Simulation summary

formula	symmetry	functional	remark	me* [m0]
AuPS2	Cm	rVV10	-	0.29
Zr2Pt2GaSb	I-42d	GLLB-SC	doubtful	0.78
Sr2TeCl2	P-3m1	WC	-	0.50
Cs3La2ScS6	Cm	r2SCAN	doubtful	0.75
GaIrZrMg	F-43m	SG4	-	1.48
ordered Rb0.5Cs0.5InSe2	P-6m2	LDA (VWN)	-	0.12
In3LiAs2Te2	P-4m2	r2SCAN	-	0.08
MgNa2BrClI2	Immm	PBEsol	-	0.47
Al6P3AsSb2	P3m1	r2SCAN	-	0.36
Ga6PAs5	P3m1	r2SCAN	-	0.14
Pb2SnCl6	R-3m	LDA	-	0.58
Ga2Al3N5	Imm2	r2SCAN+rVV10	-	0.26
ordered Li0.5Na0.5AlS2	I-4	vdW-DF-cx	doubtful: it relaxed to a cell whose proportions differ from the given one's by over 8%	0.69
Ga2Ca3As4	C2/c	r2SCAN	-	0.36
YAgSeTe	R-3m	HSE06	-	0.54
Y2Ba2O5	C2/m	r2SCAN	-	0.71
Al2SiSe	I-42d	LDA	-	0.34
MgMoO4	Cmcm	r2SCAN	doubtful	3.13
NaRbSe	P4/nmm	TASK	-	0.33
MgScAlS4	Imma	r2SCAN	-	0.43
RhYTe	F-43m	PBEsol	-	0.13
InNa5O4	P2/m	mBEEF	-	0.32
CaAgCsH4	I4mm	r2SCAN	-	1.64
KNaCdSe2	I-4m2	WC	-	0.16
Ag2TeF6	P-31m	PBEsol	doubtful: it relaxed to a cell whose proportions differ from the given one's by over 8%	0.56
BiAuSrBa	F-43m	LDA	-	0.10
InGa3Al2P6	C222	PBEsol	-	0.36
Al4Ba3O9	R-3m	PBEsol	-	0.95
CuAl3Sb2Te2	P-4m2	PBEsol	doubtful	0.11
SrBaSi	F-43m	GLLB-SC	-	1.11
PbMgCs2S4	I-42m	LDA+SOC	-	0.44
MgSnF6	Fm-3m	mBEEF	-	0.64